Computed values

compound & symmetry & case & theory & result \\
\hline
tetragonal ordered TaSi$_{1.5}$Ge$_{0.5}$C$_2$ & I$\bar{4}$m2, #119 & biaxially strained by -4.5% in the (110) plane & r2SCAN & lowest ω$_{opt}$(Γ) (< 0 if imaginary) 32.35 cm⁻¹ \\
Ag2CdSnS4 & I-42m & - & r²SCAN+SOC & cell volume per atom 25 Å³ per atom \\